| Formula | Symmetry | Method | Volume [Å³ per atom] |
|---|---|---|---|
| Be2PN3 | Cc | r2SCAN meta-GGA | 8 |